Simulation summary

r2SCAN meta-GGA gives Ba2Ir3 in Cmce a volume-normalized absorption cross section of a small nanosphere in water (400–700 nm) of 13 μm²/μm³ and a volume-normalized absorption cross section of a small nanosphere in water (700–1350 nm) of 3.9 μm²/μm³. r2SCAN meta-GGA predicts that YZnIn in P-6m2, hexagonal has a volume-normalized absorption cross section of a small nanosphere in water (400–700 nm) of 16 μm²/μm³ and a volume-normalized absorption cross section of a small nanosphere in water (700–1350 nm) of 6.5 μm²/μm³. r2SCAN meta-GGA gives NdPdTl in P-62m a volume-normalized absorption cross section of a small nanosphere in water (400–700 nm) of 14 μm²/μm³ and a volume-normalized absorption cross section of a small nanosphere in water (700–1350 nm) of 5.8 μm²/μm³. r2SCAN meta-GGA predicts that ordered Sr2.5Ca0.5Zn2 in P4/mmm, tetragonal has a volume-normalized absorption cross section of a small nanosphere in water (400–700 nm) of 47 μm²/μm³ and a volume-normalized absorption cross section of a small nanosphere in water (700–1350 nm) of 6.0 μm²/μm³. r2SCAN meta-GGA predicts that Mg4Pt2Au in R-3m, rhombohedral has a volume-normalized absorption cross section of a small nanosphere in water (400–700 nm) of 18 μm²/μm³ and a volume-normalized absorption cross section of a small nanosphere in water (700–1350 nm) of 3.6 μm²/μm³. r2SCAN meta-GGA predicts that Ca4PtAg2 in R-3m, rhombohedral has a volume-normalized absorption cross section of a small nanosphere in water (400–700 nm) of 40 μm²/μm³ and a volume-normalized absorption cross section of a small nanosphere in water (700–1350 nm) of 5.0 μm²/μm³. r2SCAN meta-GGA gives V2MoCr3 in Cmmm, orthorhombic a volume-normalized absorption cross section of a small nanosphere in water (400–700 nm) of 7.0 μm²/μm³ and a volume-normalized absorption cross section of a small nanosphere in water (700–1350 nm) of 5.0 μm²/μm³. r2SCAN meta-GGA predicts that Y2SnS in R3m, rhombohedral has a volume-normalized absorption cross section of a small nanosphere in water (400–700 nm) of 22 μm²/μm³ and a volume-normalized absorption cross section of a small nanosphere in water (700–1350 nm) of 5.8 μm²/μm³. r2SCAN meta-GGA predicts that SrCa2LaPt in P4/mmm, tetragonal has a volume-normalized absorption cross section of a small nanosphere in water (400–700 nm) of 40 μm²/μm³ and a volume-normalized absorption cross section of a small nanosphere in water (700–1350 nm) of 7.1 μm²/μm³. r2SCAN meta-GGA gives Ni3AuP8 in R-3, rhombohedral a volume-normalized absorption cross section of a small nanosphere in water (400–700 nm) of 6.6 μm²/μm³ and a volume-normalized absorption cross section of a small nanosphere in water (700–1350 nm) of 2.2 μm²/μm³. r2SCAN meta-GGA gives Y2PtCu in Pmc21, orthorhombic a volume-normalized absorption cross section of a small nanosphere in water (400–700 nm) of 23 μm²/μm³ and a volume-normalized absorption cross section of a small nanosphere in water (700–1350 nm) of 5.5 μm²/μm³. r2SCAN meta-GGA gives Zr3In in I4/mmm a volume-normalized absorption cross section of a small nanosphere in water (400–700 nm) of 14 μm²/μm³ and a volume-normalized absorption cross section of a small nanosphere in water (700–1350 nm) of 5.1 μm²/μm³.